{"formula": "2% biaxially tensile-strained free-standing ML 2H-WS2 containing one C_S defect", "xc": "rev-vdW-DF2", "most stable charge with Fermi level in mid gap [e]": 0.00}
{"formula": "niobium atom replacing tungsten next to a missing selenium atom in a free-standing 2H-WSe2 monolayer", "xc": "rev-vdW-DF2", "most stable charge with Fermi level in mid gap [e]": -1}